Calculated properties

## Sr2Ta2O7 in Cmcm, no. 63
HSE06 hybrid DFT results
net spin moment: 0.00 μ_B/atom